Simulation summary

rhombohedral Fe3Co [R-3m] | r²SCAN | density of states within about 0.4 eV of the Fermi level 0.408 states/eV per atom | spin polarisation near the Fermi level -35.39 % | largest spin moment on one atom 2.658 μB
cubic Laves phase SrPt2, substitutional Ga impurity at the Pt site, 1 out of 16 | GGA-PBE | density of states within about 0.4 eV of the Fermi level 0.508 states/eV per atom
B1 tantalum monocarbide | GGA-PBEsol (remark: doubtful) | density of states within about 0.4 eV of the Fermi level 0.306 states/eV per atom
monoclinic SnSi5Ge5C [Pm], neutral C on the Ge site (site 1 of 5), cell size N_atoms = 24 | GGA-PBE | density of states within about 0.4 eV of the Fermi level 0.175 states/eV per atom
monoclinic FeNi2C [Cc] | GGA-PBE | density of states within about 0.4 eV of the Fermi level 0.687 states/eV per atom | spin polarisation near the Fermi level -34.78 % | largest spin moment on one atom 2.183 μB
D024 HfPt3, substitutional Nb impurity at the Hf site (site 1 of 2), 1 out of 8 | r²SCAN+rVV10 | density of states within about 0.4 eV of the Fermi level 0.244 states/eV per atom
tetragonal ThSbTe [P4/nmm], neutral Te on the Th site, cell size N_atoms = 24 | GGA-PBEsol | density of states within about 0.4 eV of the Fermi level 0.456 states/eV per atom
tetragonal Pt5InSi [P4/mmm] | LDA (remark: doubtful) | density of states within about 0.4 eV of the Fermi level 0.386 states/eV per atom
orthorhombic Mo3ReTe8 [Pmm2] | SCAN | density of states within about 0.4 eV of the Fermi level 0.210 states/eV per atom
SnWO5 [Pmma], H substituting for O (site 1 of 5), 10% H | r²SCAN+rVV10 | density of states within about 0.4 eV of the Fermi level 0.130 states/eV per atom
PtAuIn4 [R-3m] | LDA | density of states within about 0.4 eV of the Fermi level 0.372 states/eV per atom
Mg3Ag13 [P4mm], In substituting for Ag (site 8 of 9), 1 in 26 | GGA-PBEsol | density of states within about 0.4 eV of the Fermi level 0.248 states/eV per atom
monoclinic MgPdPt2N3F3 [Pm] | r²SCAN | density of states within about 0.4 eV of the Fermi level 0.337 states/eV per atom
Cr3Si-type Nb3Pt | GGA-PBEsol | density of states within about 0.4 eV of the Fermi level 1.090 states/eV per atom
orthorhombic Nb2VSn [Ama2] | GGA-PBE (remark: doubtful) | density of states within about 0.4 eV of the Fermi level 1.133 states/eV per atom
cubic ordered Hf0.75Zr0.25N [Pm-3m], neutral vacancy on the Zr sublattice, cell size N_atoms = 32 | GGA-PBE | density of states within about 0.4 eV of the Fermi level 0.307 states/eV per atom